First-principles data

[transition-state theory on optB88-vdW//r2SCAN+rVV10] bare Cu(111) surface, reaction RuO4 → RuO3* + O* at a full inhibitor layer of butyl(dimethylamino)dimethylsilane (bound by SiMe2(nBu)(NMe2) → SiC8H20N* + ½ H2; 1.3 per nm²), less one molecule per cell,, 1.48 nm² cell, gas at 10 Pa (remark: not checked against measurements; the product can fall back, so it assumes a further step that takes 1 s; with estimated vibrations): common logarithm of the net per-site reaction rate in s⁻¹ at 150 °C, competition from other reactions ignored = -4.8, common logarithm of the net per-site reaction rate in s⁻¹ at 250 °C, competition from other reactions ignored = -3.7, common logarithm of the net per-site reaction rate in s⁻¹ at 350 °C, competition from other reactions ignored = -3.0
[transition-state theory on r2SCAN+rVV10] amorphous HfO2 with 6.7 OH per nm², reaction O-H* + Hf(NMe2)4 → O-Hf(NMe2)3* + HNMe2 (Hf(NMe2)4 = tetrakis(dimethylamido)hafnium) at a full inhibitor layer of FC6H4NH2 (bound by FC6H4NH2 + OH* → C6H5NF* + H2O; 3.3 per nm²), 1.19 nm² cell, gas at 10 Pa (remark: not checked against measurements; a surface atom is drawn up, over an unknown barrier; from a constrained structure, not a true saddle; one patch of a glass that a learned potential made; the inhibitors move aside, over an unknown barrier; with estimated vibrations): common logarithm of the net per-site reaction rate in s⁻¹ at 150 °C, competition from other reactions ignored = -8.8, common logarithm of the net per-site reaction rate in s⁻¹ at 250 °C, competition from other reactions ignored = -8.2, common logarithm of the net per-site reaction rate in s⁻¹ at 350 °C, competition from other reactions ignored = -7.7
[transition-state theory on rev-vdW-DF2//r2SCAN+rVV10] bare W(110) surface, reaction [C4H9S]* + MoO2Br2 → Br* + [C4H9S]MoO2Br* at a full inhibitor layer of butanethiol (bound by BuSH → C4H9S* + ½ H2; 6.1 per nm²), less one molecule per cell,, 1.48 nm² cell, gas at 10 Pa (remark: not checked against measurements; from a constrained structure, not a true saddle; the adsorbed precursor is ionized, so this holds only at about one per cell; the reference layer relaxed to a lower form; the top may be a constrained point on the way into the layer; with estimated vibrations): common logarithm of the net per-site reaction rate in s⁻¹ at 250 °C, competition from other reactions ignored = -1.0, common logarithm of the net per-site reaction rate in s⁻¹ at 400 °C, competition from other reactions ignored = -1.0, common logarithm of the net per-site reaction rate in s⁻¹ at 550 °C, competition from other reactions ignored = -1.0
[transition-state theory on optB88-vdW//r2SCAN+rVV10] bare TiN(100), reaction ZrCp(NMe2)3 → Zr(C5H5)(NMe2)2* + NMe2* (ZrCp(NMe2)3 = (cyclopentadienyl)tris(dimethylamido)zirconium), 1.16 nm² cell, gas at 10 Pa (remark: r2SCAN+rVV10 missed its lab check on sticking probabilities; a higher saddle may lie on the way; a structure isn't fully relaxed; crowded by its periodic images; the product can fall back, so it assumes a further step that takes 1 s): common logarithm of the net per-site reaction rate in s⁻¹ at 150 °C, competition from other reactions ignored = 2.8, common logarithm of the net per-site reaction rate in s⁻¹ at 250 °C, competition from other reactions ignored = 4.0, common logarithm of the net per-site reaction rate in s⁻¹ at 350 °C, competition from other reactions ignored = 2.9, common logarithm of the net per-site reaction rate in s⁻¹ at 450 °C, competition from other reactions ignored = 0.1